Calculated properties

r²SCAN+rVV10 predicts that PdBa$_{2}$Se (space group No. 63) has a distance between nearest palladium atoms of 2.91 Å and a minimum Ba–Se interatomic distance of 3.24 Å.
DFT-r2SCAN predicts that RhLaP (space group No. 198) has a reflectance at 450 nm of 46 %, a reflectance at 550 nm of 54 %, a reflectance at 633 nm of 51 % and a reflectance at 650 nm of 51 %.